DFT results

PBEsol predicts that Cu2PtNi in R3m has a formation energy of -0.01 eV per atom.

PBE+U gives Ti₂FeNaF₁₁ in C2/m a formation energy of -3.41 eV per atom.